Calculated properties

DFT (r2SCAN) gives In4Mg4Sr3 in Immm, orthorhombic a shear modulus μ of 23.1 GPa, a Young's modulus of 56.9 GPa, a Poisson's ratio ν of 0.23, a density of 4.22 g/cm³, an incompressibility K of 35.5 GPa and a universal anisotropy factor A_U of 0.41.

DFT (r2SCAN) gives Ni7Cu in Fm-3m a shear modulus μ of 95.3 GPa, a Young's modulus of 249 GPa, a Poisson's ratio ν of 0.31, a density of 9.29 g/cm³, an incompressibility K of 213 GPa and a universal anisotropy factor A_U of 1.2.

DFT (r2SCAN) predicts that coesite (SiO2) in C2/c has a shear modulus μ of 62.5 GPa, a Young's modulus of 156 GPa, a Poisson's ratio ν of 0.25, a density of 2.90 g/cm³, an incompressibility K of 101 GPa and a universal anisotropy factor A_U of 0.75. In experiments on SiO2 (C2/c), the shear modulus is 61.6 GPa (coesite, single crystal, 298 K), the Young's modulus is 157.06 GPa (coesite, 298 K, isotropic aggregate average from single-crystal elastic constants), the Poisson's ratio is 0.271 (coesite, single crystal, 298 K, Hill average from single-crystal constants, Brillouin scattering), the density is 2270 kg/m³, or 2.27 g/cm³ (α tridymite) and the bulk modulus is 96 GPa (coesite, single crystal, isothermal, static compression).

r²SCAN+rVV10 gives Ca2SrF in Fd-3m, cubic a shear modulus μ of 15.0 GPa, a Young's modulus of 37.7 GPa, a Poisson's ratio ν of 0.26, a density of 2.13 g/cm³, an incompressibility K of 25.9 GPa and a universal anisotropy factor A_U of 0.05.

DFT (r2SCAN) gives MoTi5N6 in C2/m, monoclinic a shear modulus μ of 180 GPa, a Young's modulus of 451 GPa, a Poisson's ratio ν of 0.26, a density of 6.07 g/cm³, an incompressibility K of 307 GPa and a universal anisotropy factor A_U of 0.34.

DFT (r2SCAN) gives ordered Hf0.75Zr0.25O2 in P-1, triclinic a shear modulus μ of 100 GPa, a Young's modulus of 258 GPa, a Poisson's ratio ν of 0.29, a density of 9.00 g/cm³, an incompressibility K of 191 GPa and a universal anisotropy factor A_U of 0.62.

r²SCAN+rVV10 gives In3Se2 in R-3m, rhombohedral a shear modulus μ of 21.0 GPa, a Young's modulus of 53.8 GPa, a Poisson's ratio ν of 0.28, a density of 6.33 g/cm³, an incompressibility K of 41.3 GPa and a universal anisotropy factor A_U of 1.4.

r²SCAN+rVV10 predicts that WOI2Br2 in C2/m, monoclinic has a shear modulus μ of 18.4 GPa, a Young's modulus of 45.8 GPa, a Poisson's ratio ν of 0.24, a density of 6.00 g/cm³, an incompressibility K of 19.1 GPa and a universal anisotropy factor A_U of 7.6.

r²SCAN+rVV10 gives La6RhSe3S2 in C2/m a shear modulus μ of 34.7 GPa, a Young's modulus of 90.3 GPa, a Poisson's ratio ν of 0.30, a density of 6.34 g/cm³, an incompressibility K of 75.4 GPa and a universal anisotropy factor A_U of 0.94.

DFT (r2SCAN) predicts that Nd4Na5Si4O16F in I-4, tetragonal has a shear modulus μ of 42.6 GPa, a Young's modulus of 112 GPa, a Poisson's ratio ν of 0.32, a density of 4.60 g/cm³, an incompressibility K of 101 GPa and a universal anisotropy factor A_U of 0.15.

DFT (r2SCAN) gives ZnCu4Y2Si3 in P-4m2, tetragonal a shear modulus μ of 65.7 GPa, a Young's modulus of 167 GPa, a Poisson's ratio ν of 0.27, a density of 6.13 g/cm³, an incompressibility K of 120 GPa and a universal anisotropy factor A_U of 0.36.

DFT (r2SCAN) predicts that MgCu2S2 in P-3m1, trigonal has a shear modulus μ of 41.0 GPa, a Young's modulus of 107 GPa, a Poisson's ratio ν of 0.30, a density of 4.63 g/cm³, an incompressibility K of 90.8 GPa and a universal anisotropy factor A_U of 0.16.

DFT (r2SCAN) predicts that Cu3Si (tricopper silicide) in Pmmn, orthorhombic has a shear modulus μ of 66.2 GPa, a Young's modulus of 175 GPa, a Poisson's ratio ν of 0.32, a density of 7.80 g/cm³, an incompressibility K of 163 GPa and a universal anisotropy factor A_U of 0.05.

r²SCAN+rVV10 gives BiCaSr in P4/nmm, tetragonal a shear modulus μ of 23.7 GPa, a Young's modulus of 57.0 GPa, a Poisson's ratio ν of 0.20, a density of 5.26 g/cm³, an incompressibility K of 31.9 GPa and a universal anisotropy factor A_U of 0.23.

DFT (r2SCAN) gives SnAu4Ag3 in I4/mmm, tetragonal a shear modulus μ of 18.1 GPa, a Young's modulus of 51.7 GPa, a Poisson's ratio ν of 0.43, a density of 14.1 g/cm³, an incompressibility K of 114 GPa and a universal anisotropy factor A_U of 4.9.

DFT (r2SCAN) gives AlRh2Y2 in C2/c, monoclinic a shear modulus μ of 32.6 GPa, a Young's modulus of 88.8 GPa, a Poisson's ratio ν of 0.36, a density of 6.76 g/cm³, an incompressibility K of 108 GPa and a universal anisotropy factor A_U of 0.84.

DFT (r2SCAN) predicts that UBe13 (uranium beryllide) in Fm-3c, cubic has a shear modulus μ of 136 GPa, a Young's modulus of 292 GPa, a Poisson's ratio ν of 0.08, a density of 4.41 g/cm³, an incompressibility K of 115 GPa and a universal anisotropy factor A_U of 0.01. As measured, it has a density of 4.37 g/cm³ and a bulk modulus of 93 GPa (cubic, adiabatic, approximate). As measured, UBe13 (phase not stated) has a Poisson's ratio of 0.05 (polycrystal, 4 to 300 K, ultrasound velocities).

DFT (r2SCAN) gives Au4LaAs in F-43m, cubic a shear modulus μ of 18.5 GPa, a Young's modulus of 52.7 GPa, a Poisson's ratio ν of 0.42, a density of 13.3 g/cm³, an incompressibility K of 114 GPa and a universal anisotropy factor A_U of 0.03.

DFT (r2SCAN) gives Zn2IrLa2 in C2/m, monoclinic a shear modulus μ of 20.7 GPa, a Young's modulus of 55.9 GPa, a Poisson's ratio ν of 0.35, a density of 8.39 g/cm³, an incompressibility K of 61.4 GPa and a universal anisotropy factor A_U of 0.57.

r²SCAN+rVV10 predicts that C16H20Cu2MgN2O22 in P-1 has a shear modulus μ of 11.9 GPa, a Young's modulus of 31.1 GPa, a Poisson's ratio ν of 0.31, a density of 2.18 g/cm³, an incompressibility K of 23.9 GPa and a universal anisotropy factor A_U of 3.2.

DFT (r2SCAN) gives Sn2ZnY6 in P-62m, hexagonal a shear modulus μ of 37.0 GPa, a Young's modulus of 92.0 GPa, a Poisson's ratio ν of 0.24, a density of 5.44 g/cm³, an incompressibility K of 59.0 GPa and a universal anisotropy factor A_U of 0.42.

r²SCAN+U gives SrCo2F6 in P-31m a shear modulus μ of 25.8 GPa, a Young's modulus of 69.4 GPa, a Poisson's ratio ν of 0.35, a density of 4.11 g/cm³, an incompressibility K of 73.9 GPa and a universal anisotropy factor A_U of 1.3.

DFT (r2SCAN) predicts that Mg2Ru2SnGe in P4mm has a shear modulus μ of 43.3 GPa, a Young's modulus of 111 GPa, a Poisson's ratio ν of 0.28, a density of 6.56 g/cm³, an incompressibility K of 86.1 GPa and a universal anisotropy factor A_U of 0.69.

DFT (r2SCAN) gives CoLaAsN in P4/nmm, tetragonal a shear modulus μ of 78.0 GPa, a Young's modulus of 198 GPa, a Poisson's ratio ν of 0.27, a density of 7.55 g/cm³, an incompressibility K of 141 GPa and a universal anisotropy factor A_U of 0.08.

DFT (r2SCAN) predicts that Nb3VMo8 in Immm has a shear modulus μ of 102 GPa, a Young's modulus of 269 GPa, a Poisson's ratio ν of 0.31, a density of 9.51 g/cm³, an incompressibility K of 241 GPa and a universal anisotropy factor A_U of 0.37.

DFT (r2SCAN) predicts that Ba5B4TeO14 in P4/mnc, tetragonal has a shear modulus μ of 33.8 GPa, a Young's modulus of 88.5 GPa, a Poisson's ratio ν of 0.31, a density of 5.22 g/cm³, an incompressibility K of 75.8 GPa and a universal anisotropy factor A_U of 0.35.

DFT (r2SCAN) predicts that Hf3ZrC2 in R-3m has a shear modulus μ of 66.6 GPa, a Young's modulus of 172 GPa, a Poisson's ratio ν of 0.29, a density of 10.9 g/cm³, an incompressibility K of 137 GPa and a universal anisotropy factor A_U of 2.7.

r²SCAN+U predicts that Ti3V2WP6O24 in R3, rhombohedral has a shear modulus μ of 59.3 GPa, a Young's modulus of 155 GPa, a Poisson's ratio ν of 0.31, a density of 3.70 g/cm³, an incompressibility K of 132 GPa and a universal anisotropy factor A_U of 0.18.

DFT (r2SCAN) gives TaIr5Al4 in P4/mmm a shear modulus μ of 148 GPa, a Young's modulus of 373 GPa, a Poisson's ratio ν of 0.26, a density of 15 g/cm³, an incompressibility K of 263 GPa and a universal anisotropy factor A_U of 0.04.

r²SCAN+rVV10 gives C12H18BaN8O10 in C2, monoclinic a shear modulus μ of 10.3 GPa, a Young's modulus of 27.4 GPa, a Poisson's ratio ν of 0.33, a density of 2.09 g/cm³, an incompressibility K of 24.9 GPa and a universal anisotropy factor A_U of 1.7.

DFT (r2SCAN) predicts that Hf6CN5 in C2/m, monoclinic has a shear modulus μ of 177 GPa, a Young's modulus of 436 GPa, a Poisson's ratio ν of 0.23, a density of 13.6 g/cm³, an incompressibility K of 273 GPa and a universal anisotropy factor A_U of 0.23.

DFT (r2SCAN) gives LaAu(CO3)2 in C2/c a shear modulus μ of 20.3 GPa, a Young's modulus of 55.7 GPa, a Poisson's ratio ν of 0.37, a density of 5.24 g/cm³, an incompressibility K of 66.5 GPa and a universal anisotropy factor A_U of 21.